Simulation summary

compound; symmetry; theory; remark; result
Al1 Ca1 Sr2; P4/mmm; MACE-MPA-0 (machine-learned potential); -; "elastic stiffness coefficient c44 16.78 GPa; VRH Poisson's ratio 0.230; longitudinal wave velocity of the polycrystalline aggregate 3.990 km/s; aggregate shear-wave velocity VS 2.363 km/s; Debye temperature from elastic constants 229.3 K"
Ag2MgSiO4; I-42m; SevenNet-0 (machine-learned potential); -; "elastic stiffness coefficient c44 24.35 GPa; VRH Poisson's ratio 0.378; longitudinal wave velocity of the polycrystalline aggregate 5.273 km/s; aggregate shear-wave velocity VS 2.338 km/s; Debye temperature from elastic constants 330.9 K"
Au1 I2 Rb3; I4/mmm; PET-OMat-S (machine-learned potential); -; "elastic stiffness coefficient c44 2.85 GPa; VRH Poisson's ratio 0.267; longitudinal wave velocity of the polycrystalline aggregate 1.934 km/s; aggregate shear-wave velocity VS 1.091 km/s; Debye temperature from elastic constants 97.76 K"
ZrTa5Pt2; P-4m2; MACE-MPA-0 (machine-learned potential); -; "elastic stiffness coefficient c44 68.84 GPa; VRH Poisson's ratio 0.342; longitudinal wave velocity of the polycrystalline aggregate 4.692 km/s; aggregate shear-wave velocity VS 2.302 km/s; Debye temperature from elastic constants 296.2 K"
Mo2 Ta3; R-3m; EAM (force field); -; "elastic stiffness coefficient c44 79.61 GPa; VRH Poisson's ratio 0.321; longitudinal wave velocity of the polycrystalline aggregate 4.804 km/s; aggregate shear-wave velocity VS 2.468 km/s; Debye temperature from elastic constants 319.9 K"
As1 Ba1 Li1; P63/mmc; PET-MAD-S 1.6 (machine-learned potential); -; "elastic stiffness coefficient c44 29.10 GPa; VRH Poisson's ratio 0.185; longitudinal wave velocity of the polycrystalline aggregate 4.166 km/s; aggregate shear-wave velocity VS 2.589 km/s; Debye temperature from elastic constants 282.4 K"
B2 Ga2 P3 Sb1; R3m; PET-MAD-S 1.6 (machine-learned potential); -; "elastic stiffness coefficient c44 58.67 GPa; VRH Poisson's ratio 0.221; empirically predicted hardness HV 10.51 GPa; longitudinal wave velocity of the polycrystalline aggregate 6.592 km/s; aggregate shear-wave velocity VS 3.945 km/s; Debye temperature from elastic constants 501.1 K"
As1 Ba1 Na1; P-6m2; PET-OMAD-S (machine-learned potential); -; "elastic stiffness coefficient c44 9.16 GPa; VRH Poisson's ratio 0.317; longitudinal wave velocity of the polycrystalline aggregate 3.309 km/s; aggregate shear-wave velocity VS 1.713 km/s; Debye temperature from elastic constants 183.4 K"
K4 Se1 Te1; R-3m; DFT (PBEsol); -; "elastic stiffness coefficient c44 8.24 GPa; highest phonon frequency at q = 0 for the cell used in the calculation 125.7 cm-1; VRH Poisson's ratio 0.291; longitudinal wave velocity of the polycrystalline aggregate 3.220 km/s; aggregate shear-wave velocity VS 1.748 km/s; Debye temperature from elastic constants 169.2 K"
O5 Si1 V2; I41/amd; MACE-MPA-0 (machine-learned potential); -; "elastic stiffness coefficient c44 47.39 GPa; VRH Poisson's ratio 0.351; longitudinal wave velocity of the polycrystalline aggregate 8.024 km/s; aggregate shear-wave velocity VS 3.840 km/s; Debye temperature from elastic constants 567.5 K"
Mg2 Sc2 Zr1; I4/mmm; SevenNet-l3i5 (machine-learned potential); doubtful: it relaxed to a cell whose proportions differ from the given one's by over 8%; "elastic stiffness coefficient c44 25.99 GPa; VRH Poisson's ratio 0.323; longitudinal wave velocity of the polycrystalline aggregate 4.738 km/s; aggregate shear-wave velocity VS 2.422 km/s; Debye temperature from elastic constants 278.7 K"
Ga2 In2 Se3 Te1; R3m; SevenNet-l3i5+D3(BJ) (machine-learned potential); -; "elastic stiffness coefficient c44 6.88 GPa; VRH Poisson's ratio 0.315"
N1 O3 Y3; R-3m; PET-OMAD-S (machine-learned potential); -; "elastic stiffness coefficient c44 67.70 GPa; VRH Poisson's ratio 0.257; longitudinal wave velocity of the polycrystalline aggregate 5.303 km/s; aggregate shear-wave velocity VS 3.035 km/s; Debye temperature from elastic constants 403.8 K"
MgCdZnTe3; R3m; SevenNet-l3i5+D3(BJ) (machine-learned potential); -; "elastic stiffness coefficient c44 10.98 GPa; VRH Poisson's ratio 0.361; longitudinal wave velocity of the polycrystalline aggregate 3.421 km/s; aggregate shear-wave velocity VS 1.595 km/s; Debye temperature from elastic constants 168.4 K"
Al1 Ca1 Ge2 In1; P3m1; PET-OMAD-S (machine-learned potential); -; "elastic stiffness coefficient c44 19.19 GPa; VRH Poisson's ratio 0.292; longitudinal wave velocity of the polycrystalline aggregate 4.230 km/s; aggregate shear-wave velocity VS 2.292 km/s; Debye temperature from elastic constants 268.4 K"
La1 Mg4 Zn3; P4/mmm; PET-MAD-S 1.6 (machine-learned potential); doubtful: the cell is unstable against strain in DFT; "elastic stiffness coefficient c44 21.77 GPa; VRH Poisson's ratio 0.407"